With PW91, we obtain for Zn6SSe5 [C2/m] a volume of 19.1 Å³/atom.